Simulation summary

* SnZrMo2S8 (space group Amm2): r2SCAN+D3(BJ) DOS within ~0.4 eV of EF 0.333 states/eV per atom, spin polarization near EF 6.82 %, largest atomic spin magnetic moment 0.785 μ_B
* Mn2Ga2AlIn (space group Pmm2), Pmm2 order with 100% unlike pairs: r2SCAN magnetic moment 0.8 Bohr magnetons per atom